Computed values

| compound | symmetry | case | method | remark | result |
|---|---|---|---|---|---|
| Ni4AuCuSn2 | R-3m | Cd substituting for Sn, 1 in 8 | PET-OMAD-S (machine-learned potential) | - | ΔE_sub 0.67 eV |
| FeCo2Ni | P4/mmm, no. 123 | copper substitutional on iron, with 12.5% copper | PBEsol | - | unit-cell parameter a 3.469 Å; c-axis length 3.514 Å; average nearest-neighbor distance at the 12-coordinate dopant site 2.469 Å; relative change in volume per atom -0.016 % |
| SnI2 | R-3m | - | rVV10 | - | C44 7.16 GPa; Poisson's ratio from the Hill-averaged bulk and shear moduli 0.311 |
| InGa4As5(100) surface | Imm2, no. 44 | t_film = 6.2 Å | HSEsol | - | EA 4.55 eV |
| calcite-type gallium borate | - | neutral boron monovacancy, 40-site supercell | HSE06@PBE | - | calculated maximum gap around the Fermi energy 2.825 eV; calculated occupied-unoccupied gap 0.853 eV; net magnetic moment of the simulation cell (spin only) 3 μB; largest single-site spin moment (m_max) 0.513 μB |
| Ti2FeCo | P4/mmm, no. 123 | - | EAM (force field) | - | cell volume per atom 14.1 A^3/atom |
| Pd3Au | Fm-3m | - | MS2 | doubtful: it includes the strain energy of another functional's geometry | enthalpy of mixing ΔH_mix with respect to pure Im-3m gold and Im-3m palladium -35.21 meV per atom |
| TiIrO4(100) surface | I-4m2, no. 119 | t_film = 3.9 Å | SevenNet-0 (machine-learned potential) | - | surface energy σ 0.55 J m-2 |